DFT results

crystal, system, method, remark, result
β-N4Si3, "C–Al defect pair (C_N–Al_Si), charge +1, spin 1/2, on the N site with 3 Si at a mean 1.73 Å, about C1 symmetry, nucleus: Si with 4 N at 1.70 to 1.90 Å, 2.72 Å from the atom with the most spin", DD-PBE0 on HSE06 geometries, -, net spin on the atom (in its Voronoi cell) 0.009 electrons
"freestanding (001)-oriented HfO2 thin film 6 cation layers thick, cut from the ferroelectric orthorhombic Pca2_1 phase", "polar along c, each face with 1 NH in place of 1 O per 26 Å² surface cell, polarity labels refer to the as-cut slab", LDA on r²SCAN+rVV10 geometries, "not checked against measurements; the film left that phase as it relaxed, and what it became depends on the search", "excess energy per surface area (mean of both faces, relative to the crystal and free NH3 and H2O at 0 K) 2.465 J/m²; energy relative to the bulk monoclinic (P21/c) phase and free NH3 and H2O at 0 K 720.4 meV per cation"
ML NbOI2 (NbOI2 structure), "-4% in-plane biaxial strain, relaxed starting from a polar phase", r²SCAN+rVV10, this method missed its lab check; it has no polar well, polar displacement of the metals along the metal-oxygen chain axis 0.000 Å
gaseous Ru(EtCp)Et(CO), name: carbonyl(ethyl)(ethylcyclopentadienyl)ruthenium, ωB97M-V without VV10//ωB97X-D3(BJ), not checked against measurements, mean static electronic polarizability 22.1 Å³